Computed values

MgCdTaPd9 in I4/mmm / GGA-PBEsol / electronic density of states near the Fermi level (within about 0.4 eV): 0.711 states/eV per atom / mixing energy relative to Mg2TaPd9 and Cd2TaPd9 in the P4/mmm structure: 1.862 meV atom⁻¹
BiY6Mg5 in Immm, no. 71 / r²SCAN+SOC / electronic density of states near the Fermi level (within about 0.4 eV): 0.753 states/eV per atom
Ta2WMoS8 in Imm2, P substituting for S (site 3 of 4), 1 in 16 / HSE06+D3(BJ) / electronic density of states near the Fermi level (within about 0.4 eV): 0.237 states/eV per atom
InPd in Pm-3m, no. 221 / MS0 / electronic density of states near the Fermi level (within about 0.4 eV): 0.317 states/eV per atom
AuAg2GeSe4 in I-4 / HSE06 hybrid DFT / electronic density of states near the Fermi level (within about 0.4 eV): 0.477 states/eV per atom
Pt2BaP in I41/amd, no. 141, Se_P, 1 in 8 / SG4 / electronic density of states near the Fermi level (within about 0.4 eV): 0.322 states/eV per atom
Ir4La2GeAs3 in P-4m2, no. 115, Ga_Ge, 1 in 4 / HSE06 hybrid DFT / electronic density of states near the Fermi level (within about 0.4 eV): 0.367 states/eV per atom
Al5Co2Ti4 in P2/m, no. 10 / rVV10 / electronic density of states near the Fermi level (within about 0.4 eV): 0.639 states/eV per atom
Al4In2N3P3 in P1, no. 1, neutral V_Al (site 1 of 4), 24-atom cell / GGA-PBEsol / electronic density of states near the Fermi level (within about 0.4 eV): 0.134 states/eV per atom
ZrMnCuS4 in Imma, no. 74, N_S (next to 1 Cu, 1 Mn and 2 Zr), 1 in 16 / HSE06 hybrid DFT / electronic density of states near the Fermi level (within about 0.4 eV): 0.159 states/eV per atom / spin polarization near EF: 96.86 % / net spin magnetisation per cell: 15 μ_B / largest local magnetic moment (spin contribution): 4.050 μ_B
Ga3BNAs3 in P1, neutral H interstitial, 32-atom cell / GGA-PBEsol / electronic density of states near the Fermi level (within about 0.4 eV): 0.116 states/eV per atom
HfTa2WSi2 in Fmm2 / rMS-RPBEl / electronic density of states near the Fermi level (within about 0.4 eV): 0.595 states/eV per atom
In2AuLa6 in P-62m, no. 189 / HISS / electronic density of states near the Fermi level (within about 0.4 eV): 1.065 states/eV per atom
Zr8NO3 in C2/m, neutral Zr vacancy (site 1 of 3), 36-atom cell / r²SCAN+D3(BJ)-ATM / electronic density of states near the Fermi level (within about 0.4 eV): 0.498 states/eV per atom
Ga3RuSr2 in P63/mmc, no. 194 / r2SCAN meta-GGA / electronic density of states near the Fermi level (within about 0.4 eV): 0.551 states/eV per atom
Co3CaB2 in P6/mmm, no. 191, Lu_Ca, 1 in 6 / r²SCAN+SOC / electronic density of states near the Fermi level (within about 0.4 eV): 0.405 states/eV per atom